| Compound | Symmetry | System | Functional | Remark | Result |
|---|---|---|---|---|---|
| Sb4S2SeTe3 | #8 | 2D sheet, 2-layer | mTASK | doubtful | IP 5.99 eV |
| calcium tungsten oxide (CaWO4) | #88 | Mg replacing W, 1 out of 8 | HISS | - | calculated maximum bandgap in the neighbourhood of the Fermi energy 4.379 eV; calculated HOMO-LUMO gap 4.379 eV; cell spin magnetic moment 4 μ_B; max. atomic spin moment m_s 0.834 μ_B |
| Pt2NiAg | #166 | - | r2SCAN+rVV10 | doubtful: it includes the strain energy of another functional's geometry | ΔE_f -0.08 eV/atom |
| Hf3TiS7Se | #8 | neutral vacant S site (site 3 of 7), 36-atom supercell | r2SCAN+D3(BJ) | - | average outward relaxation of the first-neighbor shell around the defect 0.358 Å; maximum host-atom displacement Δr_max 0.406 Å |
| barium plumbate (BaPbO3) | #74 | P replacing O (5-fold site), 1 out of 18 | r2SCAN | - | cell spin magnetic moment 1 μ_B; max. atomic spin moment m_s 0.553 μ_B |
| HfW2MoSi7As | Amm2 | close pair | r2SCAN | doubtful: the reference from which the result counts may be unsound | pair interaction energy (negative = attractive) 0.019 eV |
| Mn3SiGe | #166 | - | PET-OMat-S (machine-learned potential) | - | ΔE_f -0.22 eV/atom |
| PtAg2Cu3 | #160 | - | HSE06 | doubtful: it includes the strain energy of another functional's geometry | ΔE_f 0.02 eV/atom |
| CrRuIrGa | - | slab cut parallel to the (110) plane, ~10 Å thick, outermost Cr replaced by Mo | optB88-vdW | - | mean density of states in a window of roughly ±0.2 eV centred on E_F 0.640 states/eV per atom; spin polarization near E_F 29.25 %; max. atomic spin moment m_s 2.265 μ_B |
| PtAu | #123 | - | r2SCAN | - | mean density of states in a window of roughly ±0.4 eV centred on E_F 0.872 states/eV per atom |
| ilmenite-type magnesium metatitanate | - | Pd replacing Mg, 1 out of 8 | MS1 | - | cell spin magnetic moment 2 μ_B; max. atomic spin moment m_s 1.290 μ_B |
| BaSr2AlO | P4/mmm | - | MACE-MPA-0 (machine-learned potential) | - | ΔE_f -1.16 eV/atom |
| Ca3MnN3 | #63 | neutral vacant Mn site, 56-atom supercell, elemental reference states | r2SCAN+rVV10 | - | E_form 5.38 eV |
| HfZr3Ti4N8 | #160 | - | MS-B86bl | - | mean density of states in a window of roughly ±0.4 eV centred on E_F 0.372 states/eV per atom |
| ScZr5N6 | C2/m | - | SevenNet-l3i5 (machine-learned potential) | - | ΔE_f -1.77 eV/atom |
| PbBi2S4 | #166 | - | HSE06 | - | calculated maximum bandgap in the neighbourhood of the Fermi energy 1.347 eV; calculated HOMO-LUMO gap 1.347 eV |
| nickel(II) pyrovanadate (Ni2V2O7) | #12 | Cl replacing O (2-fold site), 1 out of 21 | r2SCAN | doubtful: the cells may differ in a second way, such as a distortion that only some of them made, so their differences needn't come from the stated change | average distance from the impurity site to the 2 nearest atoms 2.467 Å |
| LaZnSn | P63/mmc | Zr substituting for La (site 1 of 2), 1 in 12 | r2SCAN+SOC | - | mean density of states in a window of roughly ±0.4 eV centred on E_F 0.313 states/eV per atom |
| tetragonal SrTiO3 | I4/mcm | Rh substituting for Sr, 1 in 8 | HSE06 | - | substitution energy 8.04 eV |
| ZrCo2Ni4 | #139 | - | PBEsol | - | mean density of states in a window of roughly ±0.2 eV centred on E_F 1.112 states/eV per atom; spin polarization near E_F -42.34 %; Voigt–Reuss–Hill shear modulus 78.67 GPa; isotropic Young's modulus in the Voigt–Reuss–Hill (VRH) scheme 209.5 GPa; elastic constant C11 285.2 GPa; elastic constant C12 191.6 GPa |
| (110)-oriented Ti3PN surface | #63 | t_film = 9.1 Å | LDA | doubtful: it includes the strain energy of another functional's geometry | γ_surf 2.76 J/m^2 |
| MgZn3SeSTe2 | #5 | - | r2SCAN | - | effective mass of electrons 0.15 m_0 |
| (100)-oriented YRh2Zn2 surface | #127 | t_film = 14.4 Å | r2SCAN | - | γ_surf 1.85 J/m^2 |
| V2MoSi | #131 | neutral vacant Mo site, 32-atom supercell, elemental reference states | PBEsol | - | E_form 2.77 eV |